RhV$_7$ [I4/mmm, #139], point defect Cr$_\text{V}$ (next to 1 Rh and 13 V), substituted fraction x = 1/28 by r2SCAN -> substitutional energy 0.23 eV
Ga$_2$Ni$_3$Ba [P-1, #2] by r2SCAN -> lattice constant a 4.214 Å, cell parameter along the b axis 7.627 Å, unit-cell parameter c 7.918 Å
ordered Si$_{0.5}$Ge$_{0.5}$ [R3, #146], point defect Va$_\text{Si}^{×}$ (next to 2 Ge and 2 Si), supercell of 32 atoms by PBEsol -> density of states within about 0.4 eV of the Fermi energy 0.205 states/eV per atom
Co$_8$NbTi$_3$ [Cm, #8], point defect Va$_\text{Ti}^{×}$ (next to 12 Co, 3 Nb and 1 Ti), supercell of 36 atoms by r2SCAN+rVV10 -> density of states within about 0.4 eV of the Fermi energy 1.305 states/eV per atom